DFT results

MnP-type PdSi (Pnma), at 3 GPa | PET-MAD-S 1.6 (machine-learned potential) | shear modulus (Hill average) 66.43 GPa | Young's modulus (Hill average) 175.2 GPa | Poisson's ratio (Hill average) 0.319 | longitudinal speed of sound in a polycrystal 5.679 km/s | transverse speed of sound in a polycrystal 2.930 km/s | elastic Debye temperature 401.2 K
cubic ordered Mg0.25Zn0.75Se (P-43m), same cell size and shape as MgZn3Po4 | PET-MAD-S 1.6+D3(BJ) (machine-learned potential) | shear modulus (Hill average) 10.39 GPa | Young's modulus (Hill average) 23.70 GPa | elastic constant C11 32.80 GPa | elastic constant C12 0.07 GPa | elastic constant C44 7.60 GPa | Poisson's ratio (Hill average) 0.140